compound & system & theory & remark & ZPE contribution to the permeation activation energy, referenced to N$_{2}$ molecules in the gas phase [eV] \\
\hline
excess nitrogen atom in a-TiN & average over structural realizations & r2SCAN & not checked against measurements; exchange with the host's own atoms wasn't searched, and may be easier; a learned potential made the glass & -0.01 \\